Simulation summary

At the DFT (PBE) level, the (010) surface of Nb2W3 [Fmmm] (4.5 Å film) shows an avg. NN distance rNN of 2.653 Å, a slab thickness d between the centres of the outermost atoms of 2.318 Å and a minimum atomic pair distance r_min of 2.554 Å. At the DFT (PBE) level, a (1 1 0)-oriented surface of Pd₂BC₂ [I4/mmm] (4.1 Å film) shows an avg. NN distance rNN of 1.702 Å, a slab thickness d between the centres of the outermost atoms of 2.015 Å and a minimum atomic pair distance r_min of 1.476 Å. According to DFT-LDA, a (112̄0)-oriented surface of MnSiSb₂ [P3m1] (4.0 Å film) has an avg. NN distance rNN of 2.634 Å, a slab thickness d between the centres of the outermost atoms of 1.594 Å and a minimum atomic pair distance r_min of 2.609 Å. At the DFT (PBEsol) level, a (10-10) film of AlN (about 8 Å thick, with B for the outermost Al) shows an avg. NN distance rNN of 1.689 Å, a geometric thickness (center to center of the outermost atoms) of 5.626 Å and a separation between a replacement atom and the closest atom in the rest of the thin film of 1.388 Å. According to DFT (PBEsol), a (112̄0)-oriented surface of In₂ScAlAs₄ [P3m1] (8.4 Å film) has an avg. NN distance rNN of 2.538 Å, a slab thickness d between the centres of the outermost atoms of 6.974 Å and a minimum atomic pair distance r_min of 2.410 Å. At the r2SCAN meta-GGA level, a (101̄0)-oriented surface of RuNiSi [P6̄2m] (11.5 Å film) shows an avg. NN distance rNN of 2.375 Å, a slab thickness d between the centres of the outermost atoms of 9.863 Å and a minimum atomic pair distance r_min of 2.336 Å. At the DFT (PBEsol) level, a (112̄0)-oriented surface of In₃As₂Sb [P3m1] (8.8 Å film) shows an avg. NN distance rNN of 2.656 Å, a slab thickness d between the centres of the outermost atoms of 7.673 Å and a minimum atomic pair distance r_min of 2.613 Å. At the DFT (PBE) level, a (112̄0)-oriented surface of SrAuBi [P6₃/mmc] (9.8 Å film) shows an avg. NN distance rNN of 2.949 Å, a slab thickness d between the centres of the outermost atoms of 8.054 Å and a minimum atomic pair distance r_min of 2.762 Å. According to DFT (PBEsol), the (110) surface of half-Heusler YNiBi [F-43m] (11.3 Å film) has an avg. NN distance rNN of 2.678 Å, a slab thickness d between the centres of the outermost atoms of 9.379 Å and a minimum atomic pair distance r_min of 2.550 Å. At the DFT (PBE) level, a (1 0 1)-oriented surface of SrRh₂Ge₂ [I4/mmm] (7.9 Å film) shows an avg. NN distance rNN of 2.570 Å, a slab thickness d between the centres of the outermost atoms of 6.885 Å and a minimum atomic pair distance r_min of 2.351 Å. According to DFT (PBEsol), a (0 1 0)-oriented surface of calcium fluoride [Pnma] (5.3 Å film) has an avg. NN distance rNN of 2.192 Å, a slab thickness d between the centres of the outermost atoms of 4.985 Å and a minimum atomic pair distance r_min of 2.136 Å. According to DFT (PBE), a (101̄0)-oriented surface of W₂Ta [P3̄m1] (3.9 Å film) has an avg. NN distance rNN of 2.510 Å, a slab thickness d between the centres of the outermost atoms of 2.300 Å and a minimum atomic pair distance r_min of 2.378 Å.